First-principles data

r²SCAN run on SrMg2Ag4 [I4/mmm] finished: resistivity at 300 K of a square wire 8 nm wide in r2SCAN, with any correction for spin-orbit coupling = 30.0 μΩ cm, Drude lifetime of the electrons at 300 K in r2SCAN, with any correction for spin-orbit coupling = 15.1 fs, phonon-limited resistivity at 77 K by Ziman's formula = 2.12 μΩ cm, plasma energy in r2SCAN, with any correction for spin-orbit coupling = 5.42 eV, rise of the phonon-limited resistivity with temperature at 300 K in r2SCAN, with any correction for spin-orbit coupling = 0.351 % per K, ratio of the highest to the lowest resistivity by direction in r2SCAN, with any correction for spin-orbit coupling = 1.03
r²SCAN run on AgBSeS [Cc] finished: bulk modulus = 82 GPa
r²SCAN run on Hf7TiO16 [P-1], (01-2) surface finished: surface energy = 1.46 J/m²
HSE run on Be4Te3Se [I-42m] finished: calculated least direct gap = 2.74 eV
r²SCAN+rVV10 run on Sc3S2 [R-3m] finished: net moment = 0.20 μB per atom
an independent-particle absorption spectrum (r²SCAN, shifted to HSE06's gap) run on CsSbSe2 [P21/c] finished: long-wave birefringence by independent particles = 0.468, spread of the onset of absorption between polarisations = 0.24 eV, long-wave refractive index by independent particles = 2.54, electronic permittivity by independent particles = 6.45, calculated height of the onset of absorption above the band gap = 0.28 eV
r²SCAN+U run on Fe3V(PO4)4 [Pm] finished: largest atomic moment = 3.97 μB, magnetisation = 0.00 T, lead of parallel spins over the best other order = -46 meV per magnetic atom
vdW-DF-cx run on TaBSe [R-3m] finished: net moment = 0.00 μB per atom
r²SCAN+U run on Sr3LaMnCrO8 [Amm2] finished: energy of formation = -2.97 eV per atom
r²SCAN run on ZrPd2P2 [I4/mmm] finished: volume = 15.4 Å³ per atom
r²SCAN+U run on Ra4MnTiO8 [Cmmm] finished: net moment = 0.00 μB per atom
r²SCAN+rVV10, with independent particles run on Sc2Mg3 [I4/mmm] finished: film's extinction coefficient k at 248 nm = 2.36, film's refractive index n at 248 nm = 1.35